Formula	Space group	Method	Volume per atom [Å³/atom]
CaAg2Se2	I4/mmm	r2SCAN	22.4